Computed values

Calculations on the reaction MoOF4(g) + 2 H2O(g) → Mo(s) + 3/2 O2(g) + 4 HF(g) with r²SCAN+rVV10//rev-vdW-DF2 (remark: this method missed its lab check, putting depositions too far uphill) yield a ΔE$_{rxn}$ (electronic) of 8.70 eV, a Gibbs free energy change at 200 °C for gaseous reactants and products each at 1 bar of 6.97 eV, a Gibbs free energy change at 300 °C for gaseous reactants and products each at 1 bar of 6.64 eV and a Gibbs free energy change at 400 °C for gaseous reactants and products each at 1 bar of 6.31 eV.
With scalar-relativistic LDA, we obtain for a single gas-phase pair of neutral Cl and As atoms (pair energy minus the sum of the isolated-atom energies, lowest state found) (remark: not checked against measurements) a pair interaction energy at an interatomic distance of 0.5 Å of 1097.8 eV, a pair interaction energy at an interatomic distance of 0.6 Å of 599.1 eV, a pair interaction energy at an interatomic distance of 0.7 Å of 349.8 eV, a pair interaction energy at an interatomic distance of 0.8 Å of 218.7 eV, a pair interaction energy at an interatomic distance of 0.9 Å of 142.4 eV and a pair interaction energy at an interatomic distance of 1 Å of 93.63 eV.
With rev-vdW-DF2, we obtain for an ordered monolayer of the silanetriol C11H26O3Si (O-H* + R-Si(OH)3 → O-Si(OH)2R* + H2O, R = undecyl) on β-Si3N4(0001) with 6.0 OH and 6.0 NH per nm² (remark: not checked against measurements; the silanes aren't cross-linked; a small difference, which magnifies errors) an energy change per molecule added on taking the packing density from 2.00 to 4.00 per nm² (negative if energy is released) of -0.8 eV.
Calculations on a Sn atom (bonded to 4 N, and to Ni of the surface) of intact adsorbed Sn(NMe2)4 on pristine NiAl (110) facet (adsorbed at an areal density of 1.08/nm²) with r²SCAN ΔSCF on r²SCAN+rVV10 geometries (remark: not checked against measurements; partly dissociated, with a bond stretched by over 18%) yield a core-level Sn 3d5/2 binding-energy shift (relative to Sn bonded to 4 N in gaseous Sn(NMe2)4, after adding the adsorbate-free surface's work function) of -0.79 eV, an initial-state part of the Sn 3d5/2 shift (relative to Sn bonded to 4 N in gaseous Sn(NMe2)4, after adding the adsorbate-free surface's work function) of 1.59 eV and a final-state (screening) part of the Sn 3d5/2 shift (relative to Sn bonded to 4 N in gaseous Sn(NMe2)4, after adding the adsorbate-free surface's work function) of -2.38 eV.